Calculated properties

1. GeCl$_2$ (germanium dichloride) (space group Pnma, orthorhombic): r2SCAN+rVV10 volume 24.8 Å³/atom
2. KLaSnSe$_3$ (space group Pnma, orthorhombic): a calculation of effective masses (r2SCAN on HSE06's structure, without spin-orbit coupling) mean mass of the heavier carrier in r2SCAN 0.46 mₑ
3. CsMoAsO$_6$ (space group Pnma, orthorhombic): DFT-r2SCAN formation energy -1.86 eV/atom
4. Y(CO$_3$)Cl (space group P$\bar{6}$m2, hexagonal): DFT-r2SCAN density 2.82 g/cm³, energy above competing phases 34 meV/atom, cohesive energy 6.03 eV/atom